formula & system & method & remark & interlayer separation Δz between cation planes 1 and 2 (plane 1 on the higher-vacuum-level side) [angstrom] & interlayer separation Δz between cation planes 2 and 3 (plane 1 on the higher-vacuum-level side) [angstrom] & interlayer separation Δz between cation planes 3 and 4 (plane 1 on the higher-vacuum-level side) [angstrom] & interlayer separation Δz between cation planes 4 and 5 (plane 1 on the higher-vacuum-level side) [angstrom] \\
\hline
vacuum-separated Hf0.5Zr0.5O2 (-111) slab containing 5 cation layers and constructed from the monoclinic structure (space group P21/c) & Hf/Zr/Hf/Zr plane sequence, 2 O replaced per side per 44 Å² cell, with 2 F for every O removed & r2SCAN+rVV10 & not checked against measurements & 3.171 & 3.161 & 3.158 & 3.155 \\